epsilon-NbN in P6_3/mmc, #194, started as P63/mmc | MACE-MPA-0 (machine-learned potential) | total energy with respect to the WC structure type: 89.58 meV/atom
WN in F-43m | PET-OMat-S (machine-learned potential) | total energy with respect to the WC structure type: 303.1 meV/atom